## Ta at the Rh Σ11 (113) symmetric tilt GB with [1-10] tilt axis (fcc), one impurity atom per 0.84 nm²
RPBE results
remark: the same calculation in r2SCAN missed its lab check
solute binding energy at the most stable site relative to a substitutional site in bulk Rh, negative if bound: -0.02 eV